First-principles data

[r²SCAN] tetragonal ErB2C2 (P4/mbm, tetragonal), (100) surface plane, Er termination above B and, on the other side, B termination above C: mean surface energy = 2.49 J/m², mean tensile surface stress averaged over directions = 0.1 N/m
[r²SCAN] wurtzite aluminum nitride (P63mc, hexagonal), (10-11) surface plane, Al termination above N: mean surface energy = 3.54 J/m², mean tensile surface stress averaged over directions = -0.3 N/m
[r²SCAN] tetragonal SrAu2Si2 (I4/mmm, tetragonal), (101) surface plane, Sr termination above Au and, on the other side, Au termination above Si: mean surface energy = 0.94 J/m², mean tensile surface stress averaged over directions = 1.7 N/m
[r²SCAN] antiperovskite Fe3RhN (Pm-3m), (110) surface, ending in half a plane of Fe over FeRhN: mean surface energy = 2.12 J/m², mean tensile surface stress averaged over directions = 0.3 N/m
[r²SCAN] tetragonal Cu4TiSe4 (I-42m, tetragonal), (112) surface plane, Ti termination above 4 Se and, on the other side, 4 Cu termination above 4 Se: mean surface energy = 0.51 J/m², empty surface states below conduction bottom = 0.79 eV, mean tensile surface stress averaged over directions = -0.1 N/m
[r²SCAN] orthorhombic HfZr3N (Pmn21, orthorhombic), (001) surface plane, N termination above HfZr3 and, on the other side, HfZr3 termination above N: mean surface energy = 2.07 J/m², mean tensile surface stress averaged over directions = 1.1 N/m
[r²SCAN] tetragonal ZrCuSiP (P4/nmm, tetragonal), (001) surface plane, 2 Cu termination above P and, on the other side, P termination above Zr: mean surface energy = 1.67 J/m², mean tensile surface stress averaged over directions = 1.2 N/m
[r²SCAN] cubic Co2MnAl (Fm-3m, cubic), (111) surface plane, Co termination above Al and, on the other side, Mn termination above Co: mean surface energy = 2.65 J/m², mean tensile surface stress averaged over directions = -1.0 N/m
[r²SCAN+rVV10] CsOH·3H2O (P21/c), (100) surface, ending in 2 H over 2 O and, on the other side, ending in 2 H over OH: mean surface energy = 0.33 J/m², filled surface states above valence top = 0.22 eV, empty surface states below conduction bottom = 0.23 eV, mean tensile surface stress averaged over directions = 0.3 N/m
[r²SCAN] tetragonal FeGa4Al (I4/mcm, tetragonal), (110) surface plane, 2 Ga termination above Ga and, on the other side, Ga termination above FeAl: mean surface energy = 0.95 J/m², mean tensile surface stress averaged over directions = 0.4 N/m
[r²SCAN+rVV10] tetragonal AgHg2BSe4 (I-4, tetragonal), (102) surface plane, Se termination above AgHg2BSe2: mean surface energy = 0.31 J/m², mean tensile surface stress averaged over directions = 0.5 N/m
[r²SCAN] L12 hafnium trialuminide, (110) surface plane, HfAl termination above 2 Al and, on the other side, 2 Al termination above HfAl: mean surface energy = 1.60 J/m², mean tensile surface stress averaged over directions = 1.9 N/m
[r²SCAN] rhombohedral Ti2Se3 (R-3, rhombohedral), (0001) surface plane, Ti termination above 3 Se and, on the other side, 3 Se termination above 3 Ti: mean surface energy = 0.70 J/m², mean tensile surface stress averaged over directions = -0.3 N/m
[r²SCAN] Sc6FeAs2 (P-62m), (0001) surface, ending in Sc3Fe over Sc3As2 and, on the other side, ending in Sc3As2 over Sc3Fe: mean surface energy = 1.33 J/m², mean tensile surface stress averaged over directions = 1.6 N/m
[r²SCAN] orthorhombic V2FeGe (Ama2, orthorhombic), (001) surface plane, V termination above Fe and, on the other side, V termination above Ge: mean surface energy = 2.50 J/m², mean tensile surface stress averaged over directions = 1.3 N/m
[r²SCAN] cubic Ba2Ru3O9 (I23, cubic), (111) surface plane, 3 O termination above Ru3O6 and, on the other side, BaO3 termination above 3 O: mean surface energy = 1.00 J/m², mean tensile surface stress averaged over directions = 0.1 N/m
[r²SCAN] CaIr2ZnSi (P4/nmm), (001) surface, ending in Si over 2 Ir and, on the other side, ending in Ca over Ir: mean surface energy = 1.74 J/m², mean tensile surface stress averaged over directions = 1.2 N/m
[r²SCAN] orthorhombic Tm2Pt (Pnma, orthorhombic), (100) surface plane, half a plane of Tm termination above Tm and, on the other side, half a plane of Tm termination above Tm and Pt: mean surface energy = 1.34 J/m², mean tensile surface stress averaged over directions = 2.1 N/m
[r²SCAN] triclinic ScZr9O20 (P1, triclinic), (110) surface plane, 5 O termination above ScZr4 and, on the other side, 5 O termination above 5 Zr: mean surface energy = 1.14 J/m², mean tensile surface stress averaged over directions = 0.8 N/m
[r²SCAN] rhombohedral Zr2VMo3 (R-3m, rhombohedral), (10-11) surface plane, VMo2 termination above Zr and, on the other side, Zr termination above Mo: mean surface energy = 2.75 J/m², mean tensile surface stress averaged over directions = 2.2 N/m
[r²SCAN] hexagonal CrNb3S6 (P6322, hexagonal), (0001) surface plane, Cr termination above 3 S and, on the other side, 3 S termination above 3 Nb: mean surface energy = 0.83 J/m², mean tensile surface stress averaged over directions = -0.5 N/m
[r²SCAN] Hf2ZrPtAu2Al3 (Amm2), (011) surface, ending in Au over Zr and, on the other side, ending in Al over HfPtAl, Al, Au and Hf: mean surface energy = 2.06 J/m², mean tensile surface stress averaged over directions = 1.7 N/m
[r²SCAN] ZrWMo (Imma), (110) surface, ending in Zr over WMo and, on the other side, ending in WMo over Zr: mean surface energy = 3.12 J/m², mean tensile surface stress averaged over directions = 2.7 N/m
[r²SCAN] orthorhombic Gd3Sn7 (Cmmm, orthorhombic), (110) surface plane, Sn termination above Sn and Gd and, on the other side, Sn termination above Gd, Sn, Sn, Gd, Sn and Sn: mean surface energy = 0.83 J/m², mean tensile surface stress averaged over directions = 1.0 N/m
[r²SCAN] Ca2LaAg2Al7 (R-3m), (10-11) surface, ending in Ag over 2 Al and, on the other side, ending in Ca over Al: mean surface energy = 1.07 J/m², mean tensile surface stress averaged over directions = 1.3 N/m
[r²SCAN] Sc6AsS4 (Cmcm), (001) surface, ending in Sc over S and, on the other side, ending in S over Sc and ScAs: mean surface energy = 1.13 J/m², mean tensile surface stress averaged over directions = 0.8 N/m
[r²SCAN] hexagonal MgNi6Si6 (P6/mmm, hexagonal), (0001) surface plane, MgSi2 termination above 3 Ni and, on the other side, 3 Ni termination above Si: mean surface energy = 1.76 J/m², mean tensile surface stress averaged over directions = 1.3 N/m
[r²SCAN] Ta4MoC4 (I4/m), (110) surface, ending in TaC over TaC and TaC and, on the other side, ending in Mo over TaC: mean surface energy = 2.96 J/m², mean tensile surface stress averaged over directions = 1.4 N/m
[r²SCAN] Ti2ON (P4/mmm), (001) surface, ending in TiO over TiN and, on the other side, ending in TiN over TiO: mean surface energy = 1.29 J/m², mean tensile surface stress averaged over directions = 5.5 N/m
[r²SCAN] orthorhombic Mn3NiIr4 (Pmmm, orthorhombic), (001) surface plane, MnIr termination above MnIr and MnIr and, on the other side, NiIr termination above MnIr: mean surface energy = 2.83 J/m², mean tensile surface stress averaged over directions = 1.8 N/m
[r²SCAN] rhombohedral copper chromium diselenide (CuCrSe2) (R3m, rhombohedral), (10-14) surface plane, Se termination above CrSe and, on the other side, Cu termination above CrSe: mean surface energy = 0.51 J/m², mean tensile surface stress averaged over directions = 0.5 N/m
[r²SCAN] orthorhombic Ta2NbMoB4 (Amm2, orthorhombic), (102) surface plane, Mo termination above 2 B and, on the other side, Ta termination above 2 B and Nb: mean surface energy = 3.44 J/m², mean tensile surface stress averaged over directions = 2.8 N/m